Simulation summary

The band of the Ge-H stretch of GeH bonded to three Si (one mode per cell) at the reacting site after the step SiH2Cl2(g) → SiHCl2* + H* (at neighbouring atoms of two dimers in one row (bare Ge and bare Ge)) on clean Si(001)-2×1 (2.4 nm² cell) was studied in GGA-PBEsol (remark: not checked against measurements; the product may have lower forms), where its IR intensity per cell with the field normal to the surface equals 11 km/mol.
Within rev-vdW-DF2, the band of the O-H stretch of OH bonded to Si (2 modes per cell) at the reacting site before the step O-H* + Mo(NtBu)2(NMe2)2 → O-Mo(NtBu)2(NMe2)* + HNMe2 on alpha-cristobalite SiO2 (101) surface carrying 4.9 × 10¹⁴ single silanols/cm² (slab model with a cell area of 1.6 nm²) (remark: not checked against measurements) is found to have an IR intensity per cell with the field normal to the surface of 5.0 km/mol.